DFT results

At the DFT-r2SCAN level, the (10-10) surface of K6MnS4 [P63mc] shows a surface energy of 0.3 J/m2. At the DFT-r2SCAN level, the (001) face of tetragonal Cs2KMg2F7 [I4/mmm] shows a surface energy of 0.1 J/m2. According to DFT-r2SCAN, the (111) surface of ThHg2Sn [Fm-3m] has a surface energy of 0.6 J/m2. According to DFT-r2SCAN, the (11-21) face of trigonal ordered Cd0.2Zn0.8S [P3m1] (remark: may be polar) has a surface energy of 0.5 J/m2. At the DFT-r2SCAN level, the (001) face of orthorhombic MgNi2Si2 [Cmcm] (ISPIN = 1) shows a surface energy of 1.1 J/m2. At the DFT-r2SCAN level, the (20-1) surface of Nd2PdAu2 [C2/m] shows a surface energy of 1.0 J/m2. According to DFT-r2SCAN, the (110) face of orthorhombic SrCaAl4O8 [Imm2] has a surface energy of 1.8 J/m2. At the r2SCAN+U level, the (100) face of monoclinic Mg2Mn3O8 [C2/m] shows a surface energy of 1.0 J/m2.